| compound | symmetry | functional | remark | enthalpy of mixing ΔH_mix from the C2/m end members InGa₂Se₃ and InAl₂Se₃ [meV per atom] |
|---|---|---|---|---|
| InAlGaSe3 | Cm | DFT-LDA | doubtful: it includes the strain energy of another functional's geometry | -3.676 |